DFT-r2SCAN gives Li2In3Si2Sb in No. 44 a density of 4.66 g/cm³, an energy above competing phases of 67 meV/atom and a cohesive energy of 2.98 eV/atom.
DFT-PBEsol gives Y3N2S in No. 164 a formation energy of -1.96 eV/atom.
DFT-HSE06 gives Sc(C2H3O2)(OCN)F in No. 1 a volume of 14.0 Å³/atom.
DFT-r2SCAN gives yttrium chloride in No. 167 an electrons' distance to the next band at their edge of 0.09 eV, a holes' least distance to the next band, among the states near their edge of 0.00 eV, a hole mass in the lightest direction of 3.68 mₑ, a hole mass in the heaviest direction of 4.33 mₑ, a distance from the holes' edge to the other spin's of 0.00 eV and a holes' distance to the next band at their edge of 0.03 eV.
DFT-r2SCAN gives ScIn3Ga6O12N2 in P3m1 a magnetic moment of 0.00 μB/atom.
r2SCAN+rVV10 gives Sc6O4Se5 in C2/m a formation energy of -2.81 eV/atom.
DFT-r2SCAN gives Cu4Zn in I4/m a computed band gap of 0.00 eV.
r2SCAN with the coupling to phonons gives Nb6C5H in No. 12 a Sommerfeld coefficient γ in r2SCAN of 17.02 mJ/(mol K²).
DFT-r2SCAN gives ZrSn2O6 in No. 58 a density of 6.33 g/cm³ and a cohesive energy of 5.72 eV/atom.
DFT-r2SCAN gives the (213) face of Zr6ON2 in No. 58 a surface energy of 2.05 J/m2.
DFT-r2SCAN predicts that the (100) face of Ti5O9(SO4) in No. 2 has an ionization potential of 9.61 eV.
DFT-HSE06 predicts that Sn2As3P in No. 44 has a volume of 27.8 Å³/atom.
r2SCAN, without spin-orbit coupling, averaged at 300 K, over all directions predicts that Hf3O3N2 in No. 63 has a mean hole mass of 1.20 mₑ.
DFT-r2SCAN gives the (107) face of Ba3Au4Al4 in No. 71 a surface energy of 0.69 J/m2.
DFT-r2SCAN predicts that Zn4In2As3I5 in Pmm2 has an electron mass in the lightest direction of 0.10 mₑ, an electron mass in the heaviest direction of 0.24 mₑ, a density-of-states mass of the electrons of 0.15 mₑ, an electrons' distance to the next band at their edge of 0.93 eV, an electrons' least distance to the next band, among the states near their edge of 0.82 eV and a distance from the electrons' edge to the other spin's of 0.00 eV.
r2SCAN+rVV10 predicts that Cs2CaSnCl6 in P4 has a bulk modulus of 26 GPa.